{"formula": "gaseous BCl2(hmds)", "case": "name: (bis(trimethylsilyl)amino)dichloroborane", "xc": "ωB97X-D3(BJ)", "B(center)–Cl(ligand) distance [Å]": 1.777, "R_B–N [Å]": 1.397, "angle Cl-B-Cl [degrees]": 114, "Cl–B–N angle [degrees]": 123}